First-principles data

PBEsol run on LuHf2Zr [P-6m2], (11-20) surface, 4.8 Å film finished: mean NN distance = 2.987 angstrom, height difference between the highest and lowest nuclei in the film = 3.416 angstrom, shortest interatomic distance = 2.894 angstrom
PBE run on KO3Cl [Pnma], (100) surface, 13.8 Å film finished: mean NN distance = 1.787 angstrom, height difference between the highest and lowest nuclei in the film = 12.09 angstrom, shortest interatomic distance = 1.506 angstrom
PBEsol run on MnP-type PdSi [Pnma], (001) surface, 15.2 Å film finished: mean NN distance = 2.421 angstrom, height difference between the highest and lowest nuclei in the film = 14.06 angstrom, shortest interatomic distance = 2.398 angstrom
PBEsol run on B1 CsCl, (001)-oriented surface, d_slab = 10.3 Å finished: mean NN distance = 3.421 angstrom, height difference between the highest and lowest nuclei in the film = 6.846 angstrom, shortest interatomic distance = 3.419 angstrom
LDA run on ScZnAlO4 [R3m], (11-20) surface, 6.4 Å film finished: mean NN distance = 1.867 angstrom, height difference between the highest and lowest nuclei in the film = 5.105 angstrom, shortest interatomic distance = 1.758 angstrom
PBE run on GeTe, (112̄0)-oriented film, about 13 Å thick, with cadmium in place of the outermost germanium finished: mean NN distance = 2.794 angstrom, geometric thickness (center to center of the outermost atoms) = 11.38 angstrom, separation between a replacement atom and the closest atom in the rest of the thin film = 2.781 angstrom
PBE run on ZrO₂ [P4₂/nmc], (100)-oriented surface, d_slab = 5.4 Å finished: mean NN distance = 2.062 angstrom, height difference between the highest and lowest nuclei in the film = 4.007 angstrom, shortest interatomic distance = 2.022 angstrom
PBE run on AgFeAs [P4/nmm], (001)-oriented surface, d_slab = 18.3 Å (remark: doubtful) finished: mean NN distance = 2.474 angstrom, height difference between the highest and lowest nuclei in the film = 16.17 angstrom, shortest interatomic distance = 2.359 angstrom
PBE run on HfAl [P6̄m2], (112̄0)-oriented surface, d_slab = 10.7 Å finished: mean NN distance = 2.868 angstrom, height difference between the highest and lowest nuclei in the film = 9.039 angstrom, shortest interatomic distance = 2.794 angstrom
PBEsol run on CsCl-type HfOs, (110)-oriented surface, d_slab = 11.4 Å finished: mean NN distance = 2.734 angstrom, height difference between the highest and lowest nuclei in the film = 9.165 angstrom, shortest interatomic distance = 2.656 angstrom
PBEsol run on ZrN [P6₃/mmc], (101̄0)-oriented surface, d_slab = 11.0 Å finished: mean NN distance = 2.235 angstrom, height difference between the highest and lowest nuclei in the film = 9.615 angstrom, shortest interatomic distance = 2.190 angstrom
PBE run on MnNbO4 [I-4m2], (100) surface, 7.9 Å film finished: mean NN distance = 1.899 angstrom, height difference between the highest and lowest nuclei in the film = 6.639 angstrom, shortest interatomic distance = 1.790 angstrom
r2SCAN run on O3-type NaCrS₂, (112̄0)-oriented surface, d_slab = 7.1 Å finished: mean NN distance = 2.436 angstrom, height difference between the highest and lowest nuclei in the film = 5.620 angstrom, shortest interatomic distance = 2.278 angstrom
PBEsol run on CoFe, (110)-oriented film, about 10 Å thick, with aluminum in place of the outermost iron finished: mean NN distance = 2.373 angstrom, geometric thickness (center to center of the outermost atoms) = 8.148 angstrom, separation between a replacement atom and the closest atom in the rest of the thin film = 2.433 angstrom
PBE run on monoclinic CoGe, (100)-oriented surface, d_slab = 17.4 Å finished: mean NN distance = 2.382 angstrom, height difference between the highest and lowest nuclei in the film = 16.00 angstrom, shortest interatomic distance = 2.307 angstrom
PBE run on RuCuAl₄ [R3̄m], (112̄0)-oriented surface, d_slab = 8.2 Å finished: mean NN distance = 2.480 angstrom, height difference between the highest and lowest nuclei in the film = 6.302 angstrom, shortest interatomic distance = 2.434 angstrom